Within transition-state theory on r2SCAN+rVV10, the reaction O-H* + Ru(EtCp)2 → O-Ru(EtCp)* + EtCpH (Ru(EtCp)2 = bis(ethylcyclopentadienyl)ruthenium) at a full inhibitor layer of dichlorodimethylsilane (bound by SiMe2Cl2 + H* → SiC2H6Cl* + HCl; 2.8 per nm²) on amorphous SiO2 with 4.1 OH per 100 Å² of surface (1.45 nm² cell, gas at 10 Pa) (remark: not checked against measurements; one patch of a glass that a learned potential made; the slab has a lower form; with estimated vibrations) is found to have a log10(net TOF / s⁻¹) at 150 °C, without competing reactions of -24.5, a log10(net TOF / s⁻¹) at 250 °C, without competing reactions of -20.4 and a log10(net TOF / s⁻¹) at 350 °C, without competing reactions of -17.6.